GeSiS$_{2}$Se$_{2}$ in #1 (P1 chemical order, 58% hetero-pairs) was studied in HSE06+D3(BJ) (remark: doubtful: it includes the strain energy of another functional's geometry), where its energy relative to the C2 order with 67% unlike pairs equals 1.598 meV/atom.
Within hybrid DFT (HSE06), SnGe$_{2}$O$_{6}$ in #5 (P1 chemical order, 33% hetero-pairs) (remark: doubtful: it includes the strain energy of another functional's geometry) is found to have an energy relative to the C2 order with 67% unlike pairs of 10.70 meV/atom.